Calculated properties

At the PBEsol level, UNi2P2 (I4/mmm) (uniaxially strained by +0.75% along [110]) shows a spin polarisation near the Fermi level of 40.50 %, a largest spin moment on one atom of 1.381 μB, an energy relative to the unstrained cell of 0.402 meV/atom and a uniaxial stress, positive in tension of 1.469 GPa.

According to PBEsol, CoNiAgCu (Pmm2) (uniaxially strained by -1% along [001]) has a net moment of 0.51 μB per atom.

According to LDA, CI3F (Pnma) (at a pressure of 1.5 GPa) (remark: doubtful) has a hole mass (harmonic mean over directions) of 1.070 m_e.

According to PBEsol, CsLiTeBr4Cl2 (C2) has an elastic Debye temperature of 114.5 K.

According to r2SCAN, Bi2TaPO8 (P2/c) has a density of 7.303 g/cm³, a mean distance to the nearest neighbour of 1.803 Å, a lattice constant a of 6.053 Å, a lattice constant b of 10.24 Å, a lattice constant c of 6.147 Å and a β of the conventional cell of 115.3 °.

According to r2SCAN, Hf2InC MAX phase (P63/mmc) (-1% uniaxial strain along [1-100]) has a lattice constant a of 3.287 Å, a lattice constant c of 14.81 Å, a density of 11.53 g/cm³, a mean distance to the nearest neighbour of 2.470 Å, a shortest distance from C to its first shell of neighbours of 2.250 Å and a longest distance from C to its first shell of neighbours of 2.263 Å. When unstrained Hf2InC (MAX phase, P63/mmc) is measured, a = 3.3, c = 14.73 Å. When unstrained Hf2InC (P63/mmc) is measured, the density is 11.57 g/cm³ (theoretical density from lattice parameters).

According to optB88-vdW, B4NP2As (P3m1) has an energy of formation of -0.14 eV per atom.

At the r2SCAN level, Nb2Mo5Co (Pmmm) shows a density of 9.604 g/cm³, a mean distance to the nearest neighbour of 2.695 Å, a lattice constant a of 3.183 Å, a lattice constant b of 4.442 Å, a lattice constant c of 8.858 Å and a mean distance from the Nb site to its 14 nearest neighbours of 2.911 Å.

At the MACE-MPA-0 (machine-learned potential) level, Cd3SbBr3 (Pm) (fixed Cd3SbI3 cell) shows a bulk modulus of 8 GPa.

According to r2SCAN, Re3FeCo4 (I4/mmm) (remark: doubtful) has a volume of 12.0 Å³ per atom.

At the AM05 level, Mg2CoAl (P63/mmc) shows a volume of 16.4 Å³ per atom.

According to r2SCAN, wurtzite CdS (P63mc) (uniaxially strained by +0.5% along [1-100]) has a hole mass (harmonic mean over directions) of 0.469 m_e, an energy relative to the unstrained cell of 0.060 meV/atom and a uniaxial stress, positive in tension of 0.243 GPa. Experiment gives unstrained CdS (P63mc) a hole mass of 0.8 m_e (density-of-states).

At the PBEsol level, Zr4Ti3Mn5V4 (I4mm) (remark: doubtful) shows a largest spin moment on one atom of 0.545 μB.

At the LDA level, CrSi2 (P4/mmm) (remark: not the ground state) shows a net moment of 0.33 μB per atom.

At the r2SCAN level, In3Ga4PAs6 (Cm) shows a mean electron mass of 0.04 electron masses.

At the HSEsol level, HfRh (Pmma) (on the lattice of NbRh) shows a density of states within about 0.4 eV of the Fermi level of 0.512 states/eV per atom.